Task: estimate the r2SCAN result for an O interstitial near where SiO$_2$ meets the (1$\bar{1}$00) face of GaN (in amorphous SiO$_2$, 0.7 Å from interface 1, coordinated by 2 Ga and 1 Si in charge state +2 and by 1 Ga and 1 Si in charge state -2) (remark: one site in one model; a metastable level in HSE06; the same calculation in HSE06 missed its lab check).
Answer: thermodynamic charge-state transition energy (0/-1) from the valence band top of GaN 2.22 eV

Task: estimate the r2SCAN result for an N vacancy near the interface of Si$_3$N$_4$ on the polar faces of GaN (interface 2: N-polar GaN(000$\bar{1}$) against Si$_3$N$_4$, site 0.8 Å into GaN with 3 Ga and 1 Si neighbours) (remark: one site in one model; not converged with the cell's size; the same calculation in HSE06 missed its lab check).
Answer: thermodynamic charge-state transition energy (+1/-1) from the valence band top of GaN 1.74 eV

Q: What does TASK give for F substituting for N near the interface of Al$_2$O$_3$ on GaN(0001) (depth 0.4 Å in the GaN, Ga-polar (0001) face against Al$_2$O$_3$, interface 1) (remark: one site in one model; a metastable level in HSE06; the same calculation in HSE06 missed its lab check)?
A: The thermodynamic charge-state transition energy (+2/+1) from the valence band top of GaN is 2.40 eV.